compound & space group & case & method & remark & isotropic ¹¹B hyperfine coupling constant [MHz] & b(¹¹B) (A∥ = a + 2b) [MHz] \\
\hline
h-BN & P63/mmc & Al on B's site next to B on N's site, at the measured lattice, charge +3, spin 1/2, about Cs symmetry, nucleus: B with 3 N at 1.42 to 1.51 Å, 2.55 Å from the atom with the most spin, mean of 2 alike & r2SCAN on HSE06 geometries & in a test radical the isotropic part was over 25% off the all-electron value & 19.2 & 1.88 \\